formula; space group; method; computed least direct gap [eV]
CaV3(P2O7)2; P21/c; HSE; 4.04